Calculated properties

When Zr6GeBi2 (space group P-62m) is calculated with DFT-r2SCAN, the nearest neighbours (Zr–Ge) is 2.72 Å and the nearest neighbours (Zr–Bi) is 2.98 Å.